First-principles data

* cubic InNiLi2 [F-43m], -2.4% equibiaxial strain in (111): DFT (PBEsol) cell volume per atom 13.8 A^3/atom